Computed values

According to PBE0-D3(BJ) on r2SCAN+rVV10 geometries, the reaction Si-H + NH3 → Si-NH2 + H2 of one molecule with one Si-H bond in hydrogenated amorphous silicon nitride (SiN:H) with 20% H (modelled as Si44N62H26) (at one 1.48 Å bond picked for a low transition state, with the attacked Si bonded to H at 1.48, N at 1.72, N at 1.73 and N at 1.75 Å, and the leaving H to 1 Si) (remark: the same calculation in r2SCAN+rVV10 missed its lab check on reaction energies; the glass is a bond-switching model) has an E_products − E_reactants (free molecule and empty glass as reactants, byproduct removed to the gas phase) of -0.73 eV.
At the r2SCAN+rVV10//rev-vdW-DF2 level, the reaction CO2* → CO* + O* on Mo/N-terminated β-Mo2N(001) (remark: not checked against measurements) shows a reaction energy E_rxn, non-interacting separate adsorbates of -0.11 eV.
At the r2SCAN+rVV10//rev-vdW-DF2 level, Si3H8* → SiH3SiHSiH3* + H* on Ru/Si-terminated RuSi(110) with the CsCl structure (remark: not checked against measurements; an adsorbate has partly split; a bond is so stretched that an adsorbate may be little more than its pieces) shows a reaction energy E_rxn, non-interacting separate adsorbates of 0.32 eV.
At the rev-vdW-DF2//r2SCAN+rVV10 level, the reaction CH3* + H* → CH4(g) (recombinative desorption) at two neighbouring top atoms (Ga-CH3 and Ga-H) on otherwise H-terminated GaN(0001) with one Mg atom substituted at the nearest equivalent top-layer site not bonded to the reaction site (H on three top atoms in four, 1.05 nm² cell) (remark: not checked against measurements; other bonds change too; the surface rearranged as it relaxed) shows an overall reaction energy, products separated of -0.09 eV and a ΔEr to the adsorbed product state, prior to desorption of -0.31 eV.
According to RPBE//rev-vdW-DF2, *SiH4 → *SiH3 + *H on t-MoSi2(112) (tetragonal phase, Si-terminated) (remark: not checked against measurements) has a reaction energy E_rxn, non-interacting separate adsorbates of -1.09 eV.
At the r2SCAN+rVV10//rev-vdW-DF2 level, the bond scission of adsorbed CH3CHCHC that gives CH2CHCHC* and H* on molybdenum (110) (remark: not checked against measurements) shows a reaction energy E_rxn, non-interacting separate adsorbates of -0.71 eV.
According to HSE06-D3(BJ)//r2SCAN+rVV10, the etch step *TiCl2 + *O + HF(g) + HF(g) → *TiCl2-F + *O-H + HF(g) (HF splitting its H-F bond over TiCl2 and O, with a second HF as the proton's relay) on chlorinated rutile TiO2(110), with 2.6 terminal Cl and 2.6 bridging Cl per nm² (at a site where one Ti atom starts bonded to O at 1.83, O at 1.84, O at 1.96, O at 2.01, Cl at 2.47, Cl at 2.50 Å, 1.15 nm² cell) (remark: not checked against measurements; includes the strain of a crowded layer; other bonds change too; sensitive to the slab's thickness; the product isn't quite the equation's) has a ΔEr from isolated reactants to desorbed products of -0.44 eV, a reaction energy from the separated reactants to the adsorbed products, before desorption of -1.40 eV and a product desorption energy of 0.96 eV.
According to r2SCAN+rVV10//rev-vdW-DF2, CH3C(C)CC(CH3)CO* dissociation into CH3C(C)CCCH3* and CO* on Ru(10-11) (remark: not checked against measurements) has a reaction energy E_rxn, non-interacting separate adsorbates of -0.32 eV.
At the r2SCAN+rVV10//rev-vdW-DF2 level, the reaction Rh(cyclo[CCHCHCHCH])* → Rh* + cyclo[CCHCHCHCH]* on Si-terminated MnP-type RhSi(011) (axes b < a < c) (remark: this method puts whole depositions too far uphill) shows a reaction energy E_rxn, non-interacting separate adsorbates of 1.27 eV.
At the optB88-vdW//rev-vdW-DF2 level, the reaction C6H6* + O* → cyclo[CCHCHCHCHCH]* + OH* on W(110) (remark: not checked against measurements) shows a reaction energy E_rxn, non-interacting separate adsorbates of 1.23 eV.
According to ωB97M-V//r2SCAN+rVV10, the reaction [C5H13O2Si]* + Ru(tmm)(CO)3 → [C5H13O2Si]Ru(tmm)(CO)2* + CO (Ru(tmm)(CO)3 = tricarbonyl(trimethylenemethane)ruthenium) at a full inhibitor layer of trimethoxy(propyl)silane (bound by Si(nPr)(OMe)3 + H* → SiC5H13O2* + CH4O; 2.5 per nm²), less one molecule per cell, on amorphous HfO2 with 6.7 OH per nm² (1.19 nm² cell) (remark: not checked against measurements; one patch of a glass that a learned potential made) has a ΔE_rxn (separated reactants → adsorbed products) of 0.28 eV and an overall energy change of reaction from isolated reactants to isolated products of 0.46 eV.
At the HSE06-D3(BJ)//r2SCAN+rVV10 level, the reaction N-H* + HfCp(NMe2)3 → N-Hf(C5H5)(NMe2)2* + HNMe2 (HfCp(NMe2)3 = (cyclopentadienyl)tris(dimethylamido)hafnium) at a full inhibitor layer of 1,2,4-triazole (bound by triazole + NH2* → C2H2N3* + NH3; 3.4 per nm²) on amorphous Si3N4 with 4.3 NH2 and 4.3 NH per nm² (1.16 nm² cell) (remark: not checked against measurements; its edge-sharing tetrahedra may be unusually reactive; one patch of a glass that a learned potential made; the separated products may be too high; the slab has a lower form) shows an overall energy change of reaction from isolated reactants to isolated products of -0.25 eV.
At the r2SCAN+rVV10//rev-vdW-DF2 level, the elementary step H2_ads → 2 H_ads at the Al-terminated RuAl(100) surface (remark: not checked against measurements) shows a reaction energy E_rxn, non-interacting separate adsorbates of -0.15 eV.
At the HSE06-D3(BJ)//r2SCAN+rVV10 level, the etch step (*Ge)(*GeCl)(*Si)SiCl → the surface without it + SiCl2(g) (SiCl2 leaving, with its neighbour's Cl) on Si0.5Ge0.5(100)-(2×1) surface, each dimer atom capped by one Cl (1.22 nm² cell) (remark: not checked against measurements; one random arrangement of the alloy) shows a reaction energy to separated products at the most favorable site found of 4.65 eV.
According to rev-vdW-DF2, Al(CH3)* + H* → Al* + CH4* on the Rh(111) surface (remark: this method puts whole depositions too far uphill) has a reaction energy E_rxn, non-interacting separate adsorbates of 0.61 eV.
At the rev-vdW-DF2//r2SCAN+rVV10 level, the reaction C6H11O* + H2 → C6H12O + H* at a full inhibitor layer of 3-hexyne (bound by hexyne + H* → C6H11*; 2.8 per nm²) on Cu2O(100) model of the Cu native oxide, with 5.6 bridging OH sites per nm² (1.43 nm² cell) (remark: r2SCAN+rVV10 missed its lab check on layers' densities and losses; the gaseous product is hardly bound there) shows a ΔE_rxn (separated reactants → adsorbed products) of 0.75 eV.
At the rev-vdW-DF2 level, the reaction of adsorbed NH2 with adsorbed O to form adsorbed NH and adsorbed OH on the Si-terminated (10-12) facet of TaSi2 (remark: not checked against measurements; the surface itself rearranges) shows a reaction energy E_rxn, non-interacting separate adsorbates of 0.48 eV.
According to r2SCAN+rVV10, the reaction [C2H5O]* + MoCl5 → Cl* + [C2H5O]MoCl4 at a full inhibitor layer of ethanol (bound by EtOH → C2H5O* + ½ H2; 6.7 per nm²) on clean TiN(100) surface (1.78 nm² cell) (remark: not checked against measurements; the separated products may be too high) has an overall energy change of reaction from isolated reactants to isolated products of -0.59 eV.
At the RPBE//rev-vdW-DF2 level, cyclo[CH(SiI2)CHCHCHCH]* ⟶ (Cp)* + SiI2* on Mo3Si(110) with Si termination (remark: not checked against measurements) shows a reaction energy E_rxn, non-interacting separate adsorbates of 0.04 eV.
At the rev-vdW-DF2 level, the reaction Ta((CH3)3CN)(N(CH3)2)* → Ta((CH3)3CN)* + N(CH3)2* on Al-terminated Al3Ta(110) (remark: this method puts whole depositions too far uphill) shows a reaction energy E_rxn, non-interacting separate adsorbates of 0.66 eV.
According to optB88-vdW//rev-vdW-DF2, dissociation of surface-bound cyclo[C(CH2CH3)(SiCl2)CHCHCHCH] into cyclo[C(CH2CH3)(SiCl)CHCHCHCH]* and Cl* on NiSi2(111) terminated by Si (remark: not checked against measurements) has a reaction energy E_rxn, non-interacting separate adsorbates of -0.25 eV.
At the ωB97M-V//r2SCAN+rVV10 level, the reaction O-H* + (O)2MoF4* → (O)3MoF3* + HF (later ligand exchange; following O-H* + MoF6 → O-MoF5* + HF and then O-H* + O-MoF5* → (O)2MoF4* + HF; the grafted Mo is bonded to two O and one OH of the surface) on (0001)-oriented α-Al2O3 with a hydroxylated surface, 15.3 bridge-bonded OH per nm² (1.37 nm² cell) (remark: not checked against measurements) shows an overall reaction energy, products separated of 0.94 eV, a reaction energy to separated products at the most favorable site found of -0.01 eV, a ΔEr to the adsorbed product state, prior to desorption of 0.36 eV and a desorption energy of the gaseous product of 0.58 eV.
According to r2SCAN+rVV10//rev-vdW-DF2, the reaction CNH2* → NH2* + C* on Si-terminated HfSi(210) (axes b < c < a) (remark: not checked against measurements; the surface itself rearranges) has a reaction energy E_rxn, non-interacting separate adsorbates of 0.37 eV.
At the optB88-vdW//rev-vdW-DF2 level, the step in which adsorbed IrF6 and adsorbed H react to give adsorbed IrF5 and adsorbed HF on Ir(211) (remark: this method puts whole depositions too far uphill) shows a reaction energy E_rxn, non-interacting separate adsorbates of -0.68 eV.
According to RPBE//rev-vdW-DF2, CH3N* → CH3* + N* on the Si-terminated NbSi2(10-12) surface (remark: not checked against measurements; the surface itself rearranges) has a reaction energy E_rxn, non-interacting separate adsorbates of -0.29 eV.
At the HSE06-D3(BJ)//r2SCAN+rVV10 level, the reaction Ru(C6H6)(chd·H)* + H2 → RuH(C6H6)* + chd·H2 on methylated amorphous SiO2 (a model of SiOCH), with 2.8 Si-CH3 and 1.4 OH per nm², carrying the product of O-H* + Ru(C6H6)(chd) → O-Ru(C6H6)(chd·H)* (1.45 nm² cell) (remark: not checked against measurements; one patch of a glass that a learned potential made; the slab may have a lower form) shows a ΔE_rxn (separated reactants → adsorbed products) of -0.60 eV, an overall energy change of reaction from isolated reactants to isolated products of 0.74 eV, a ΔE, separated reactants → separated products, annealed surface of 0.50 eV and a desorption energy of the gaseous by-product of 1.34 eV.
At the optB88-vdW//rev-vdW-DF2 level, the decomposition CH3CCH* → CH3CC* + H* over Si-terminated PtSi(011), indexed with b < a < c (remark: not checked against measurements) shows a reaction energy E_rxn, non-interacting separate adsorbates of 0.45 eV.
According to rev-vdW-DF2, the surface reaction CCCCC_ads → CCCC_ads + C_ads at the Si-terminated (111) surface of CoSi2 (remark: not checked against measurements; the surface itself rearranges) has a reaction energy E_rxn, non-interacting separate adsorbates of 1.01 eV.
At the RPBE//rev-vdW-DF2 level, splitting of chemisorbed CH3CH2CHC into adsorbed CH3CHCHC and a hydrogen adatom on Al-terminated θ-CuAl2(001) (remark: not checked against measurements) shows a reaction energy E_rxn, non-interacting separate adsorbates of 0.31 eV.
At the PBE0-D3(BJ) on r2SCAN+rVV10 geometries level, the reaction Si-C + H2 → Si-H + H-C of one molecule with one Si-C bond in amorphous SiOCN with 11% H (modelled as Si40O40N18C10H14) (at one 1.84 Å bond picked as typical, with the attacked Si bonded to 1 O, 2 N and 1 C, and the leaving C to 2 H and 2 Si at angles of 106°, 113° and 114° to the bond) (remark: the same calculation in r2SCAN+rVV10 missed its lab check on reaction energies; the glass is a bond-switching model) shows an energy of the product minus that of the free molecule plus the empty glass of 1.53 eV.
At the r2SCAN+rVV10//rev-vdW-DF2 level, the reaction Ni(CH2CHCH2)(Cp)* → Ni(Cp)* + CH2CHCH2* on Ni-terminated δ-Ni2Si(100) (axes b < a < c) (remark: this method puts whole depositions too far uphill) shows a reaction energy E_rxn, non-interacting separate adsorbates of -0.34 eV.
According to r2SCAN+rVV10//rev-vdW-DF2, SiBrCH3(ads) → SiCH3(ads) + Br(ads) on Si-terminated C54-phase TiSi2(111) (remark: not checked against measurements) has a reaction energy E_rxn, non-interacting separate adsorbates of 0.07 eV.